Simulation summary

Formula	Symmetry	Case	Method	Remark	Calculated Eg [eV]	observed
Co2Ag3Cu	P3m1, no. 156	(11-20) face, thickness t = 4.0 Å	HSE12s	-	0.00	-
Cu2CdTiSe2Te2	Fmm2, no. 42	-	HSEsol	-	1.01	-
ordered Cs0.5Rb0.5Na2As0.75P0.25	Fmm2, no. 42	-	HSE	-	0.66	-
AuIn	P63/mmc, no. 194	(10-10) face, thickness t = 7.4 Å	r2SCAN+SOC	-	0.00	bulk AuIn (phase not stated): band gap 0 eV (a metal, no gap)
WSnS3Se	Imm2	-	HSE12s	-	0.00	-
YAgSi	Pnma, no. 62	-	DFT-LDA	-	0.00	-
Ru2BiPb3	C2/m, no. 12	-	HSE	-	0.00	-
TaMn4Cd	F-43m, no. 216	-	GGA-PBEsol	-	0.00	-
Ti3Al	I4/mmm, no. 139	(100) face, thickness t = 5.9 Å	HSE12s	-	0.00	bulk Ti3Al (P63/mmc): band gap 0 eV (metallic, no gap)
Ga2AlSb3	P63mc, no. 186	(10-10) face, thickness t = 11.2 Å	HSE	-	1.07	-
PbMn2O6	P-31m, no. 162	(11-20) face, thickness t = 4.9 Å	HSE12s	not the ground state	1.81	-
LaRhNiSnAs	P4/nmm, no. 129	(101) face, thickness t = 11.9 Å	r²SCAN	-	0.00	-